Computed values

At the PBE0-D3(BJ) on r2SCAN+rVV10 geometries level, the reaction Si-CH3 + HF → Si-F + CH4 of one molecule with one Si-CH3 bond in amorphous carbon-doped silicon oxide (SiCOH) with a methyl/Si molar ratio of unity (represented by Si₂₂C₂₂O₃₃H₆₆) (at one 1.86 Å bond picked for a low transition state, with the attacked Si bonded to 2 O and 2 C, and the leaving C to 3 H and 1 Si at angles of 110°, 111° and 112° to the bond) (remark: the same calculation in r2SCAN+rVV10 missed its lab check on reaction energies; the glass is a bond-switching model) shows a reaction energy (from the free gas and the empty glass, with the by-product removed to the gas, negative if favourable) of -1.52 eV.
According to HSE06 on r2SCAN geometries, a Ga atom (bonded to 4 O; to 5 O without the defect; 3.59 Å from the defect) at an O vacancy (charge 0; the missing O was bonded to 3 Ga; nearest metals Ga at 1.4 Å, Ga at 1.7 Å, Ga at 1.9 Å, Zn at 3.5 Å and Zn at 3.5 Å) in amorphous multicomponent oxide with In, Ga and Zn cations in a mole ratio of 1:3:2 (remark: such values missed their lab check; a learned potential made the glass) has a quadrupole coupling C_Q of ⁷¹Ga of 24.8 MHz.
According to CCSD(T)//ωB97X-D3(BJ), gas-phase negative ion formation via e⁻ + WF₆ → WF₅⁻ + F (remark: not checked against measurements; some of this molecule's thresholds have a large triples correction) has a thermochemical threshold energy at 0 K of 2.62 eV.
At the r2SCAN ΔSCF on r2SCAN+rVV10 geometries level, a C atom (in CH3; bonded to 3 H, and to Al of the surface) of reacted AlMe3 (split into C2H6Al (on Al and N) and CH3 (on Al)) on pristine AlN (101̄0) facet (coverage 1.08 per nm²) (remark: not checked against measurements; other products may be lower) shows a core-level C 1s binding-energy shift (relative to C bonded to 3 H and Al in gaseous AlMe3) of -1.69 eV, an initial-state part of the C 1s shift (relative to C bonded to 3 H and Al in gaseous AlMe3) of -0.26 eV and a final-state (screening) part of the C 1s shift (relative to C bonded to 3 H and Al in gaseous AlMe3) of -1.43 eV.
According to HSE06+rVV10 on r2SCAN+rVV10 geometries, free-standing monolayer 1H-MoSe2 with one Mo vacancy (in a periodic sheet of 80 atoms) has a highest filled level relative to the vacuum of -5.62 eV and a lowest empty level relative to the vacuum of -4.79 eV.
At the r2SCAN+rVV10 level, the reaction SiHSiH3(g) + H* → SiH2(SiH3)* (insertion in a surface bond) at a surface Ge atom on H-terminated Ge(110) (1.36 nm² cell) (remark: not checked against measurements; a structure isn't fully relaxed) shows a reaction energy (from the separated reactants to the product) of -3.10 eV.
At the HSE06 ΔSCF on r2SCAN geometries level, an O atom (neighbours Ga at 1.89 Å (which has 5 O), Zn at 1.97 Å (4 O), Zn at 2.08 Å (5 O), In at 2.18 Å (5 O)) in amorphous multicomponent oxide with In, Ga and Zn cations in a mole ratio of 1:1:2 (defect-free, quenched sample 4) (remark: not checked against measurements; a learned potential made the glass) shows a core-level O 1s binding-energy shift (relative to its element's mean in the defect-free film) of -0.61 eV.
At the r2SCAN+rVV10//rev-vdW-DF2 level, the reaction SiHBr3* → SiBr3* + H* on Si-terminated hexagonal MoSi2(10-11) (remark: the same calculation in rev-vdW-DF2 missed its lab check; DFT didn't follow the whole path) shows an activation barrier from the adsorbed reactant of 0.29 eV and an energy of the transition state relative to the gas-phase reactant of -0.24 eV.
According to r2SCAN-D4//ωB97X-D3(BJ), the gas-phase dissociative electron attachment e⁻ + SbHBr2 → SbHBr⁻ + Br (remark: not checked against measurements) has a thermochemical threshold energy at 0 K of 1.16 eV.
According to r2SCAN, O vacancy in the vicinity of the a-InGa₃Zn₂O₈/a-HfO₂ interface (1.7 Å into the amorphous InGa3Zn2O8 from interface 2, at a site bonded to 2 Ga + 1 In + 1 Zn, Fermi level at the VBM of amorphous InGa3Zn2O8, against O2 molecules) (remark: one site in one model; includes a wider rearrangement of the stack; not checked against measurements) has a formation energy (charge 0) of 3.84 eV.
According to B2GP-PLYP-D3(BJ)//ωB97X-D3(BJ), the gas-phase ion-pair formation e⁻ + BHBr → BBr⁺ + H⁻ + e⁻ (remark: not checked against measurements) has a thermochemical threshold energy at 0 K of 11.81 eV.
At the ωB97X-D3(BJ) level, gaseous Mg(SiH3)2 (name: bis(silyl)magnesium) shows a Hirshfeld charge on the Mg atom of 0.50 e and a Hirshfeld charge on each silyl ligand of -0.25 e.
At the DD-PBE0 on HSE06 geometries level, Ga on Zn's site next to a vacancy of Zn in wurtzite ZnO in P63mc (charge +1, spin 1, about Cs symmetry, nucleus: Ga with 4 O at 1.81 to 1.90 Å, part of the defect, 4.77 Å from the atom with the most spin) shows a quadrupole coupling eQVzz/h of ⁶⁹Ga of -20.3 MHz and a net spin on the atom (in its Voronoi cell) of 0.000 electrons.
At the transition-state theory on rev-vdW-DF2//r2SCAN+rVV10 level, MoCl5 adsorbed on a full inhibitor layer of butylphosphonic acid (bound by BuPO3H2 → PC4H10O3* + ½ H2; 5.9 per nm²) on bare Mo(110) (1.54 nm² cell) (remark: not checked against measurements; each molecule is taken to wait as the bound ion; the adsorbed precursor is ionized, so this holds only at about one per cell; with estimated vibrations) shows a Arrhenius activation energy of molecular desorption (400 °C) of 1.17 eV, a log10 of the rate constant of molecular desorption in s⁻¹ (250 °C) of 5.5, a log10 of the rate constant of molecular desorption in s⁻¹ (400 °C) of 8.1 and a log10 of the rate constant of molecular desorption in s⁻¹ (550 °C) of 9.6.
At the scalar-relativistic CCSD(T) level, the Cd + Bi system (two neutral atoms in free space) (lowest electronic state found, head-on collision, by centre-of-mass energy) (remark: not checked against measurements; lacks spin-orbit coupling, which matters here) shows a distance of closest approach (at 1 eV) of 2.399 Å, a distance of closest approach (at 3 eV) of 2.126 Å, a distance of closest approach (at 10 eV) of 1.840 Å, a distance of closest approach (at 30 eV) of 1.575 Å and a distance of closest approach (at 100 eV) of 1.290 Å.
At the r2SCAN-D4//PBE0-D3(BJ) level, the gas-phase reaction Al(CH2CHCH2)I2 → AlHI2 + CH2CCH2 (remark: the same calculation in ωB97M-V missed its lab check on main-group barriers; the saddle lies below the separated products) shows an activation enthalpy at 298 K (one step) of 170.2 kJ/mol.
At the r2SCAN-D4/SMD//B3LYP-D4 with 12 explicit outer waters level, the aqueous equilibrium [Au(H2O)2]⁺ + C6H5N3 ⇌ [Au(C6H5N3)(H2O)]⁺ + H2O (ligand, in any protonation state: benzotriazole) (remark: the same calculation in ωB97M-V/SMD missed its lab check; the method's mean absolute error on like measurements is 1.9 log units) shows a log10 of the binding constant at 25 °C of 9.2.
At the DD-PBE0 on HSE06 geometries level, sulfur incorporated on the oxygen sublattice (S(O)) in cubic In₂O₃ (charge +1, spin 1/2, about C1 symmetry, nucleus: O with 4 In at 2.23 to 2.34 Å and 1 S at 2.38 Å, 2.38 Å from the atom with the most spin) (remark: this charge is never the stable one) shows an isotropic ¹⁷O hyperfine coupling a of -92.8 MHz, an axial ¹⁷O hyperfine coupling b (A∥ = a + 2b) of -64.3 MHz, a quadrupole coupling eQVzz/h of ¹⁷O of -5.71 MHz and a net spin on the atom (in its Voronoi cell) of 0.397 electrons.
According to r2SCAN, a germanium interstitial (Geᵢ) in Si (in its lowest form at each charge) has a relaxation volume (charge +2, Fermi level at the valence band top) of 16.2 Å³, a relaxation volume (charge +2, Fermi level at the conduction band bottom) of 10.5 Å³, a slope of the formation energy with tensile biaxial strain in the (001) plane (charge +2, Fermi level at the valence band top) of -124 meV/% and a slope of the formation energy with tensile strain under uniaxial stress along [110] (charge +2, Fermi level at the valence band top) of -58 meV/%.
According to r2SCAN+rVV10, Hf₀.₅Zr₀.₅O₂, antipolar o-phase (Pbca), Ca on 3.12% of cation sites, 1.56% of O sites vacant for charge compensation and another 1.56% of O sites vacant without compensation (stress-free, one quasi-random Zr16Hf15CaO62 cell) (remark: not checked against measurements) has an energy relative to the polar Pca21 phase of -13.0 meV per formula unit.
At the PBEsol level, vacancy-mediated titanium diffusion on the copper sublattice in Cu (path: the lowest for long-range travel) (remark: a rival form or path lies close; this method missed its lab check) shows a migration volume (positive if pressure raises the barrier) of 1.8 Å³, a slope of the migration barrier with tensile biaxial strain in the (111) plane (minimum over orientations) of -30 meV/%, a slope of the migration barrier with tensile biaxial strain in the (111) plane (maximum over orientations) of -19 meV/%, a slope of the migration barrier with tensile strain under uniaxial stress along [100] (minimum over orientations) of -67 meV/% and a slope of the migration barrier with tensile strain under uniaxial stress along [100] (maximum over orientations) of 41 meV/%.
According to PBE0-D3(BJ)//ωB97X-D3(BJ), the BCl + O channel of gas-phase BOCl dissociation (remark: not checked against measurements) has a bond dissociation energy at 0 K of 8.24 eV.
At the r2SCAN+rVV10 level, GaCl₃ adsorbed on the clean β-Ga₂O₃(010) surface (coverage 0.73 per nm², intact) (remark: not checked against measurements; counts from the monomer, though the vapour can be largely dimers; the surface is metastable, as it has a lower form; at best metastable, as a reacted form is lower in r2SCAN+rVV10) shows an adsorption energy (negative if bound) of -2.91 eV.
According to PBE0-D3(BJ)//ωB97X-D3(BJ), the gas-phase EI fragmentation SnBrI + e⁻ → [SnBr]⁺ + I + 2e⁻ (remark: not checked against measurements) has a thermochemical threshold energy at 0 K of 9.85 eV.